Simulation summary

1. ordered Ga0.5Al0.5N (P3m1), uniaxial [0001] strain of +1%: GGA-PBEsol volume 11 Å³/atom
2. lithium bismuthate (LiBiO3) (R-3c), ε_biax = -1% in the (0001) plane: SevenNet-l3i5 (machine-learned potential) volume 12 Å³/atom